Computed values

[PBE] GeSn3PO7 (space group Pmm2), middle pair: pair interaction energy E_int (negative values indicate attraction) = -1.194 eV
[r2SCAN+rVV10] ThAl2 (space group Fd-3m): N(E) within ~0.4 eV of EF = 0.742 states/eV per atom